Simulation summary

- PaRu2In (Fm-3m), +1.6% biaxial strain parallel to (001): r²SCAN volume 18.7 Å³/atom
- BaNb2O6 (Pmma): r²SCAN energy of formation -3.14 eV/atom